{"compound": "BaMgAu2Ga", "space_group": "I-4m2", "method": "DFT (r2SCAN)", "G-modulus [GPa]": 15.0, "E-modulus [GPa]": 41.3, "negative ratio of transverse to axial strain": 0.38, "mass per unit volume [g cm⁻³]": 8.65, "hydrostatic bulk modulus [GPa]": 55.7, "AU": 1.3}
{"compound": "CuRu₄Ta₃", "space_group": "Pmmm", "method": "DFT (r2SCAN)", "G-modulus [GPa]": 96.1, "E-modulus [GPa]": 257, "negative ratio of transverse to axial strain": 0.34, "mass per unit volume [g cm⁻³]": 14, "hydrostatic bulk modulus [GPa]": 259, "AU": 0.55}
{"compound": "AuSr₂Ba₂", "space_group": "P4/mmm", "method": "DFT (r2SCAN)", "G-modulus [GPa]": 8.8, "E-modulus [GPa]": 22.6, "negative ratio of transverse to axial strain": 0.28, "mass per unit volume [g cm⁻³]": 4.18, "hydrostatic bulk modulus [GPa]": 17.2, "AU": 0.08}
{"compound": "C₁₀H₁₃NaO₉", "space_group": "P1̄", "method": "r2SCAN+rVV10", "G-modulus [GPa]": 6.2, "E-modulus [GPa]": 16.5, "negative ratio of transverse to axial strain": 0.34, "mass per unit volume [g cm⁻³]": 1.72, "hydrostatic bulk modulus [GPa]": 14.2, "AU": 13}
{"compound": "NbRhO₄", "space_group": "I4₁md", "method": "DFT (r2SCAN)", "G-modulus [GPa]": 89.0, "E-modulus [GPa]": 238, "negative ratio of transverse to axial strain": 0.34, "mass per unit volume [g cm⁻³]": 6.41, "hydrostatic bulk modulus [GPa]": 240, "AU": 2.4}
{"compound": "GaV₄C₂P", "space_group": "P6̄m2", "method": "DFT (r2SCAN)", "G-modulus [GPa]": 139, "E-modulus [GPa]": 340, "negative ratio of transverse to axial strain": 0.22, "mass per unit volume [g cm⁻³]": 5.97, "hydrostatic bulk modulus [GPa]": 205, "AU": 0.31}
{"compound": "RhCrTa₂", "space_group": "P4/mmm", "method": "DFT (r2SCAN)", "G-modulus [GPa]": 74.8, "E-modulus [GPa]": 204, "negative ratio of transverse to axial strain": 0.36, "mass per unit volume [g cm⁻³]": 14.1, "hydrostatic bulk modulus [GPa]": 246, "AU": 0.02}
{"compound": "NiZrMg₂", "space_group": "P4mm", "method": "DFT (r2SCAN)", "G-modulus [GPa]": 34.4, "E-modulus [GPa]": 87.2, "negative ratio of transverse to axial strain": 0.27, "mass per unit volume [g cm⁻³]": 4.36, "hydrostatic bulk modulus [GPa]": 61.3, "AU": 1.1}
{"compound": "NbTaSi₂P₂", "space_group": "P4mm", "method": "DFT (r2SCAN)", "G-modulus [GPa]": 105, "E-modulus [GPa]": 264, "negative ratio of transverse to axial strain": 0.26, "mass per unit volume [g cm⁻³]": 7.17, "hydrostatic bulk modulus [GPa]": 179, "AU": 0.80}
{"compound": "h-holmium manganite", "method": "r2SCAN+U", "G-modulus [GPa]": 79.1, "E-modulus [GPa]": 206, "negative ratio of transverse to axial strain": 0.30, "mass per unit volume [g cm⁻³]": 7.25, "hydrostatic bulk modulus [GPa]": 169, "AU": 0.40}
{"compound": "BiHo₂O₂", "space_group": "I4/mmm", "method": "DFT (r2SCAN)", "G-modulus [GPa]": 37.9, "E-modulus [GPa]": 98.2, "negative ratio of transverse to axial strain": 0.29, "mass per unit volume [g cm⁻³]": 9.61, "hydrostatic bulk modulus [GPa]": 78.1, "AU": 1.0}
{"compound": "Pd₄CoSc₅", "space_group": "P4/mmm", "method": "DFT (r2SCAN)", "G-modulus [GPa]": 45.3, "E-modulus [GPa]": 120, "negative ratio of transverse to axial strain": 0.33, "mass per unit volume [g cm⁻³]": 6.76, "hydrostatic bulk modulus [GPa]": 117, "AU": 0.03}